Computed values

crystal	space group	case	functional	theoretical band gap [eV]
PdPtFe₂	#25	↑↓↑↓ spin stacking of (010) planes	DFT-PBEsol	0.00